1. methyl-functionalized amorphous SiO2 (model of SiOCH) with 2.8 Si-CH3/nm² and 1.4 OH/nm², reaction OH* + PhPO3H2 → C6H6O3P* + H2O (PhPO3H2 = phenylphosphonic acid), 1.45 nm² cell, gas at 10 Pa: transition-state theory on ωB97M-V//r2SCAN+rVV10 (remark: r2SCAN+rVV10 missed its lab check on sticking probabilities; a higher saddle may lie on the way; one patch of a glass that a learned potential made; the slab may have a lower form) log10 of the net rate per site in s⁻¹, ignoring competing reactions (150 °C) 0.5, log10 of the net rate per site in s⁻¹, ignoring competing reactions (250 °C) 1.0, log10 of the net rate per site in s⁻¹, ignoring competing reactions (350 °C) 0.4, log10 of the net rate per site in s⁻¹, ignoring competing reactions (450 °C) 0.0
2. clean TiN(100) surface, reaction C3H7Cl2Si* + H2 → C3H8Cl2Si + H* at a full inhibitor layer of trichloro(propyl)silane (bound by Si(nPr)Cl3 → SiC3H7Cl2* + Cl*; 1.7 per nm²), 1.78 nm² cell, gas at 10 Pa: transition-state theory on rev-vdW-DF2//r2SCAN+rVV10 (remark: r2SCAN+rVV10 missed its lab check on layers' densities and losses; the loss may only thin the layer) log10 of the net rate per site in s⁻¹, ignoring competing reactions (150 °C) -15.3, log10 of the net rate per site in s⁻¹, ignoring competing reactions (250 °C) -10.9, log10 of the net rate per site in s⁻¹, ignoring competing reactions (350 °C) -7.9, log10 of the net rate per site in s⁻¹, ignoring competing reactions (450 °C) -5.8
3. a-HfO2 with a surface OH coverage of 6.7 per nm², reaction O-H* + MoO2Cl2 → O-MoO2Cl* + HCl at a full inhibitor layer of bis(dimethylamino)dimethylsilane (bound by SiMe2(NMe2)2 + H* → SiC4H12N* + C2H7N; 1.7 per nm²), less one molecule per cell,, 1.19 nm² cell, gas at 10 Pa: transition-state theory on rev-vdW-DF2//r2SCAN+rVV10 (remark: not checked against measurements; a lower path may exist; from a constrained structure, not a true saddle; includes a rearrangement of the surface; one patch of a glass that a learned potential made; the top may be a constrained point on the way into the layer; with estimated vibrations) log10 of the net rate per site in s⁻¹, ignoring competing reactions (250 °C) 3.5, log10 of the net rate per site in s⁻¹, ignoring competing reactions (400 °C) 2.6, log10 of the net rate per site in s⁻¹, ignoring competing reactions (550 °C) 2.0
4. bare copper(111), reaction [C2H3O2]* + Hf(OiPr)4 → OiPr* + [C2H3O2]Hf(OiPr)3* (Hf(OiPr)4 = tetraisopropoxohafnium) at a full inhibitor layer of acetic acid (bound by AcOH → C2H3O2* + ½ H2; 6.7 per nm²), 1.48 nm² cell, gas at 10 Pa: transition-state theory on optB88-vdW//r2SCAN+rVV10 (remark: not checked against measurements; a lower path may exist; a product has no bond to the surface, and might desorb; with estimated vibrations) log10 of the net rate per site in s⁻¹, ignoring competing reactions (150 °C) -26.2, log10 of the net rate per site in s⁻¹, ignoring competing reactions (250 °C) -22.0, log10 of the net rate per site in s⁻¹, ignoring competing reactions (350 °C) -19.1
5. amorphous Al2O3 with 7.2 OH per nm², reaction O-H* + SiH2Cl2 → O-SiH2Cl* + HCl, 1.11 nm² cell, gas at 10 Pa: transition-state theory on HSE06-D3(BJ)//r2SCAN+rVV10 (remark: r2SCAN+rVV10 missed its lab check on sticking probabilities; a lower path may exist; an adduct forms first, over the path's highest saddle; includes a surface proton's move; one patch of a glass that a learned potential made; other bonds change too; the saddle covers only part of the step; the slab has a lower form) log10 of the net rate per site in s⁻¹, ignoring competing reactions (250 °C) 3.4, log10 of the net rate per site in s⁻¹, ignoring competing reactions (350 °C) 2.9, log10 of the net rate per site in s⁻¹, ignoring competing reactions (450 °C) 2.5
6. bare tungsten(110), reaction [C8H17S]* + HfCp(NMe2)3 → NMe2* + [C8H17S]Hf(C5H5)(NMe2)2 (HfCp(NMe2)3 = (cyclopentadienyl)tris(dimethylamido)hafnium) at a full inhibitor layer of 1-octanethiol (bound by OctSH → C8H17S* + ½ H2; 6.1 per nm²), 1.48 nm² cell, gas at 10 Pa: transition-state theory on optB88-vdW//r2SCAN+rVV10 (remark: not checked against measurements; an inhibitor lifts off the surface, over an unknown barrier; from a constrained structure, not a true saddle; the final products' energy is unknown; with estimated vibrations) log10 of the net rate per site in s⁻¹, ignoring competing reactions (150 °C) -128.5, log10 of the net rate per site in s⁻¹, ignoring competing reactions (250 °C) -105.3, log10 of the net rate per site in s⁻¹, ignoring competing reactions (350 °C) -89.5
7. bare ruthenium(0001), reaction MoO2Cl2 → MoOCl2* + O* at a full inhibitor layer of butanal (bound by butanal → C4H7O* + ½ H2; 3.8 per nm²), 1.57 nm² cell, gas at 10 Pa: transition-state theory on optB88-vdW//r2SCAN+rVV10 (remark: not checked against measurements; a higher saddle may lie on the way; an unconfirmed saddle; the inhibitors move aside, over an unknown barrier; the product can fall back, so it assumes a further step that takes 1 s; with estimated vibrations) log10 of the net rate per site in s⁻¹, ignoring competing reactions (250 °C) -0.4, log10 of the net rate per site in s⁻¹, ignoring competing reactions (400 °C) -3.1, log10 of the net rate per site in s⁻¹, ignoring competing reactions (550 °C) -5.0